CdGePBi in I2₁2₁2₁ was studied in DFT (LDA), where its formation energy from the elements equals 0.1 eV atom⁻¹.
GaCuLu in P6₃/mmc was studied in PET-OMAD-S (machine-learned potential), where its arithmetic mean of the Voigt and Reuss shear moduli equals 44.47 GPa, its aggregate Young's modulus Y (VRH) equals 113.3 GPa, its Poisson's ratio (Voigt–Reuss–Hill average) equals 0.275, its polycrystalline P-wave velocity equals 3.831 km s⁻¹, its polycrystalline transverse sound velocity equals 2.136 km s⁻¹ and its θD from the mean sound velocity equals 272.7 K.
Within hybrid DFT (HSE06), PtPdH₆ in R-3 (biaxial ε∥ = +0.8%, (10-10) plane) is found to have a N(E) within ~0.2 eV of EF of 0.107 states/eV per atom, a strain energy of 0.223 meV per atom and a mean in-plane stress (negative in compression) of 0.524 GPa.
Within TASK, NbLaPb₂O₆ in I4/m is found to have a calculated energy band gap of 2.9 eV.
Within hybrid DFT (HSE06), AlNiMn in P4/nmm is found to have a formation energy from the elements of 0.3 eV atom⁻¹.
Co₃Ge in Pm-3m was studied in DFT (r2SCAN) (remark: doubtful: the cells may be in different spin or electronic states, so their differences needn't come from the stated change), where its N(E) within ~0.4 eV of EF equals 1.083 states/eV per atom, its spin polarisation of the electronic states near the Fermi level equals -59.15 % and its maximum spin magnetic moment on a single atom equals 1.715 μ_B.
ZnTlAlSeTe3 in P1 was studied in r2SCAN+D3(BJ)-ATM, where its formation energy from the elements equals -0.5 eV atom⁻¹.
LuZnNO in Pmma was studied in SevenNet-l3i5 (machine-learned potential), where its formation energy from the elements equals -1.7 eV atom⁻¹.